We ran HSE06//r2SCAN+rVV10 on an adsorbed O monomer on ML 1T-PtS$_2$ (remark: the same calculation in r2SCAN+rVV10 missed its lab check on barriers) and found that its adatom migration barrier for hopping in the most favourable direction is 2.542 eV.